Simulation summary

HISS+SOC run on PbGe2F6 [C2/m] finished: mean electron mass = 1.00 electron masses
r2SCAN meta-GGA run on (001)-oriented In2Ag2Au3 surface [P-1], 13.2 Å thick layer (remark: doubtful) finished: density of states within about 0.2 eV of the Fermi level = 0.298 states/eV per atom
HSE06 hybrid DFT run on CrScO4 [I4_1/amd], Mn_{Cr} center, 1/6 substitution finished: density of states within about 0.4 eV of the Fermi level = 0.001 states/eV per atom, net spin moment of the cell = 7 μB, largest spin moment on one atom = 1.629 μB
GGA-PBEsol run on (10-10)-oriented Ga3RhIr2Mg3 surface [P-62m], 18.8 Å thick layer finished: work function = 4.25 eV
r2SCAN meta-GGA run on Al4NiCo2Ru [C2], Ir_{Ru} center, 1/4 substitution finished: largest spin moment on one atom = 0.873 μB
vdW-DF3-opt2 run on (001)-oriented CuNi4Se8 surface [F-43m], 14.8 Å thick layer finished: density of states within about 0.2 eV of the Fermi level = 0.600 states/eV per atom
GGA-PBEsol run on Mg5Se4Te [I-4m2] finished: mean electron mass = 0.19 electron masses
MACE-MPA-0 (machine-learned potential) run on Ti3NbO8 [C2/m], neutral V_{O} center (site 2 of 3), pure-element reservoirs, 36-atom supercell finished: defect formation energy = 5.13 eV
optB88-vdW run on As4Se3 [R-3m] finished: calculated gap between filled and empty levels = 0.000 eV
r2SCAN meta-GGA run on TaTiC [R3m] finished: density of states within about 0.4 eV of the Fermi level = 0.603 states/eV per atom
HSE06 hybrid DFT run on AlCd2LiSe4 [I-4], Sn_{Al} center, 1/5 substitution finished: calculated widest gap near the Fermi level = 1.496 eV, net spin moment of the cell = 1 μB, largest spin moment on one atom = 0.133 μB
r2SCAN+rVV10 run on Al3In4PAs6 [R3m], Sn_{In} center (site 1 of 4), 1/12 substitution (remark: doubtful) finished: substitution energy = 1.34 eV
HSE06 hybrid DFT run on Pt4Co5, film, in (110) orientation,, slab thickness ca. 11 Å, Miller indices {100} in the underlying cubic lattice, Fe substitution at the outermost Co positions finished: calculated band gap = 0.00 eV
DFT-LDA run on Zn4Cu4Hf [I4/mmm], Ga_{Zn} center, 1/12 substitution finished: density of states within about 0.4 eV of the Fermi level = 0.342 states/eV per atom
PET-OMat-S (machine-learned potential) run on Mg3YZn3 [P63/m] finished: energy of formation = -0.17 eV per atom
r2SCAN+D3(BJ)-ATM run on Mo2Ti2C3 [R-3m], neutral V_{C} center (next to 3 Mo and 3 Ti), pure-element reservoirs, 28-atom supercell finished: defect formation energy = 2.04 eV